Computed values

Q: What does r2SCAN+U give for MoO<sub>2</sub>F (P4/mmm, no. 123)?
A: The elastic shear modulus is 87 GPa and the Young modulus is 225 GPa.

Task: estimate the r²SCAN result for AlCrP2O2N4 (Cm).
Answer: elastic shear modulus 170 GPa and Young modulus 413 GPa

Task: estimate the r2SCAN+U result for CrZrSbO<sub>6</sub>(10-12) (P-31c, no. 163).
Answer: surface energy 1.36 J m⁻²

Task: estimate the Boltzmann equation in PET-MAD, on a structure that the potential relaxed and DFT didn't result for AgMg4V3O12 (I-42d) (temperature: 300).
Answer: isotropic average of the lattice thermal conductivity κ<sub>l</sub> at room temperature from MLP-based BTE calculations 3.22 W m⁻¹ K⁻¹, maximum directional lattice thermal conductivity κ<sub>lat</sub> at room temperature (BTE with MLIP force constants) 3.55 W m⁻¹ K⁻¹, smallest eigenvalue of κ<sub>lat</sub> (ML potential, phonon BTE, T = 300 K) 2.56 W m⁻¹ K⁻¹, max/min LTC anisotropy at room temperature (MLIP-BTE) 1.38, mean phonon thermal conductivity κ<sub>ph</sub> at room temperature for isotopically pure material (Boltzmann transport, machine-learned force field) 3.23 W m⁻¹ K⁻¹ and avg. phonon linewidth/frequency (300 K, BTE, ML potential) 2.28 %